DFT results

1. titanium aluminum nitride Ti5Al2N3 in R-3m, #166, v_Ti^0 defect (site 1 of 3), pure-element reservoirs, 40-atom supercell: r²SCAN+rVV10 formation energy 3.78 eV
2. B2 KF, S_F defect, substituted fraction x = 1/16: r²SCAN lattice constant a 3.244 Å, mean distance from the doped site to its 8 nearest neighbours 2.993 Å, change in volume per atom 6.351 %
3. Sc5Ru4Ga intermetallic in P4/mmm, #123, Cd_Ga defect, substituted fraction x = 1/4: r²SCAN-L density of states within about 0.4 eV of the Fermi level 0.683 states/eV per atom
4. cobalt aluminum germanide Co2AlGe2 in C2/m, #12: mBEEF density of states within about 0.4 eV of the Fermi level 0.413 states/eV per atom
5. VPd4Ni3Ge4 in Amm2, neutral V interstitial, 36-atom cell: PBEsol density of states within about 0.4 eV of the Fermi level 0.608 states/eV per atom, spin polarisation near the Fermi level -0.87 %, net spin moment of the cell 0.623 μB, largest spin moment on one atom 0.203 μB
6. ordered PbSe0.75Te0.25 in Imm2, #44: HSE06 calculated band gap 0.44 eV
7. BaRhIrSn2 intermetallic in P4/nmm, #129: HSE06 (remark: doubtful: it includes the strain energy of another functional's geometry) formation energy -0.62 eV/atom
8. Na2ZnSn2S6 in Fdd2, Sb substituting for Sn, 1 in 8: r²SCAN calculated gap between filled and empty levels 0.000 eV
9. tantalum niobium carbide TaNb5C3 in R3, #146, v_Nb^0 defect (site 3 of 3), pure-element reservoirs, 36-atom supercell: r²SCAN+SOC (remark: doubtful: it includes the strain energy of another functional's geometry) formation energy 5.20 eV
10. IrCo in P-3m1, (10-11) surface, 8.8 Å film: r²SCAN density of states within about 0.2 eV of the Fermi level 1.038 states/eV per atom, spin polarisation near the Fermi level -19.61 %, largest spin moment on one atom 2.176 μB
11. Ti4AlN3 in P63/mmc, Cd substituting for Ti (3-fold site), 3.12% Cd: HSE06 calculated gap between filled and empty levels 0.000 eV
12. ordered Cd0.125Hg0.125Zn0.75Se in Cm, #8: MACE-MPA-0 (machine-learned potential) bulk modulus 52 GPa
13. (1 0 0)-oriented Al6PAs5 surface in C2, #5, t_film = 12.0 Å: HSE06 surface energy 0.82 J/m2
14. CaAl4 intermetallic in I4/mmm, #139, Sc_Ca defect, substituted fraction x = 1/9: BEEF-vdW substitution energy 0.80 eV
15. Ti3WRu4 intermetallic in R-3m, #166, (11-20)-oriented surface, t_film = 6.5 Å: r²SCAN work function 4.66 eV
16. YSc4 intermetallic in I4/m, #87, (1 1 0)-oriented surface, t_film = 5.2 Å: PBEsol surface energy 1.38 J/m2
17. CaTiIr2Ge in I-4m2, (100) surface, 4.0 Å film: PBEsol surface energy 1.54 J/m2
18. In5GaAs4Sb2 in Pmm2, Al substituting for In (site 1 of 5), 1 in 10: N12 (remark: doubtful: it includes the strain energy of another functional's geometry) substitution energy -0.16 eV
19. SrHOBr in P63mc, #186, F_O defect, substituted fraction x = 1/8: PBEsol calculated widest gap near the Fermi level 4.009 eV, calculated gap between filled and empty levels 0.000 eV
20. MgYPd4Sn2 in R-3m: HSE06 (remark: doubtful: it includes the strain energy of another functional's geometry) formation energy -0.93 eV/atom
21. cesium silver arsenide Cs2AgAs in Cmcm, #63, v_As^0 defect, 32-atom simulation cell: r²SCAN mean outward shift of the defect site's first shell of neighbours -0.084 Å, largest shift of a host atom 0.267 Å
22. Hf2Pt3S7Se3 in Cm, sheet, 2 layers: HSEsol+SOC (remark: doubtful) ionization energy 5.91 eV
23. SrAg4 intermetallic in I4/mmm, #139, v_Ag^0 defect (5-fold site), 25-atom simulation cell: HSE06 density of states within about 0.4 eV of the Fermi level 0.301 states/eV per atom
24. Sc2RuZn4 in P4/nmm, (100) surface, 16.7 Å film: PBEsol work function 4.11 eV
25. magnesium aluminum oxide MgAl4O7 in C2/c, #15, Mg_i^0 defect, pure-element reservoirs, 48-atom supercell: LDA (remark: doubtful: it includes the strain energy of another functional's geometry) formation energy 2.93 eV
26. sodium rhodium fluoride NaRhF6 in Fm-3m, #225: PBEsol volume 18.0 Å³/atom
27. Li6AsPS2Se6 in Cm, #8: HSE06 hole mass (harmonic mean over directions) 1.133 m_e, energy of mixing from Li3PSSe3 and Li3AsSSe3 in the Cm structure 0.615 meV/atom
28. CaAuBi intermetallic in Cmc21, #36, Si_Bi defect, substituted fraction x = 1/8: optPBE-vdW density of states within about 0.4 eV of the Fermi level 0.171 states/eV per atom
29. NaSO4 in P-1, (001) surface, 17.3 Å film: PET-OMAD-S (machine-learned potential) surface energy 0.21 J/m2
30. Nb2Ni7 intermetallic in C2/m, #12, vanadium dopant on a niobium site, 12.5% V substitution: r²SCAN lattice constant a 4.522 Å, lattice constant b 7.988 Å, lattice constant c 6.153 Å, mean distance from the doped site to its 16 nearest neighbours 2.752 Å, change in volume per atom -0.793 %
31. ordered Sc0.875Ga0.125N in C2/m, #12, v_N^0 defect (site 3 of 4), pure-element reservoirs, 32-atom supercell: r²SCAN+D3(BJ)-ATM formation energy 4.27 eV
32. SnGeO3 in R-3, #148, isolated sheet, 2 monolayers: HISS ionization energy 5.81 eV